Calculated properties

[B3LYP-D4/C-PCM with 12 explicit outer waters] aqueous [BiCl(H2O)7]²⁺, dodecahedral, singlet: d_avg(Bi–Cl) = 2.774 Å, mean Bi–O(H2O) bond length = 2.567 Å, number of hydrogen bonds accepted from the solute by outer-shell water molecules = 13, count of accepted hydrogen bonds from outer-sphere water = 7